Computed values

[rev-vdW-DF2] orthorhombic SbAsS3 (Cmc21): density = 4.05 g/cm³, energy above competing phases = 93 meV/atom [experiment: SbAsS3 (getchellite, P21/c): density 3.92 g/cm³]
[PBEsol] orthorhombic Au2Ca (Imma): density = 11.05 g/cm³, states at Fermi level = 0.31 per eV per atom
[r2SCAN] trigonal W2LuKO8 (P-3m1): density = 5.34 g/cm³, cohesive energy = 6.36 eV/atom
[r2SCAN] cubic InN (Pa-3): density = 7.38 g/cm³, energy above competing phases = 240 meV/atom, cohesive energy = 3.45 eV/atom, states at Fermi level = 0.01 per eV per atom [experiment: InN (P63mc): cohesive energy 175.2 kcal/mol, or 3.799 eV per atom; InN (hexagonal, P63mc): density 6.88 g/cm³ (298 K)]